Calculated properties

When monoclinic Cu2ZnIn2S5 (#8) is calculated with r²SCAN, the ratio of bulk to shear moduli (K/G) is 2.60, the longitudinal wave speed c_L is 4.92 km/s, the v_t is 2.48 km/s, the average sound velocity is 2.78 km/s, the Debye temperature T_D is 301 K and the minimal lattice thermal conductivity (k_min) is 0.72 W m-1 K-1. We ran r2SCAN + SOC on triclinic C7H9LiO9S (#2) and found that its VB spin splitting is 0.00 meV, its α (VB spin splitting) is 0.00 eV Å, its conduction band spin-splitting energy is 0.00 meV and its spin-splitting coefficient α for conduction electrons is 0.00 eV Å. We ran r²SCAN on monoclinic Mg3InSn (#11) and found that its imaginary dielectric function ε_2 (interband only) at 0.5 eV is 150, its imaginary dielectric function ε_2 (interband only) at 0.75 eV is 94, its imaginary dielectric function ε_2 (interband only) at 1 eV is 66, its imaginary dielectric function ε_2 (interband only) at 1.25 eV is 65, its imaginary dielectric function ε_2 (interband only) at 1.5 eV is 53 and its imaginary dielectric function ε_2 (interband only) at 2 eV is 23. We ran r2SCAN+U on monoclinic K3NaNp2O6 (#15) and found that its NN Np–O separation is 2.27 angstrom, its NN Na–O separation is 2.54 angstrom and its NN K–O separation is 2.64 angstrom.